| Compound | Symmetry | Functional | Result |
|---|---|---|---|
| CuGaSn | F-43m | PBEsol | C44 21.13 GPa; polycrystalline Poisson's ratio ν (Hill average) 0.372; v_L (polycrystal) 3.829 km s⁻¹; speed of sound (shear waves, polycrystal) 1.728 km s⁻¹; θ_D from elastic constants 218.4 K |
| Al1 Mn1 Nb1 | P6₃/mmc | SevenNet-l3i5 (machine-learned potential) | C44 37.40 GPa; polycrystalline Poisson's ratio ν (Hill average) 0.338; v_L (polycrystal) 5.449 km s⁻¹; speed of sound (shear waves, polycrystal) 2.698 km s⁻¹; θ_D from elastic constants 364.3 K |
| Ca2 In1 Pd3 | R3̄m | MACE-MPA-0 (machine-learned potential) | C44 23.27 GPa; polycrystalline Poisson's ratio ν (Hill average) 0.305; v_L (polycrystal) 4.064 km s⁻¹; speed of sound (shear waves, polycrystal) 2.151 km s⁻¹; θ_D from elastic constants 260.1 K |
| Hg5 Mg1 Se4 Te2 | P31m | SevenNet-l3i5 (machine-learned potential) | C44 9.62 GPa; maximum zone-centre vibrational frequency of the computational cell 234.4 1/cm; polycrystalline Poisson's ratio ν (Hill average) 0.378; v_L (polycrystal) 2.733 km s⁻¹; speed of sound (shear waves, polycrystal) 1.211 km s⁻¹; θ_D from elastic constants 127.6 K |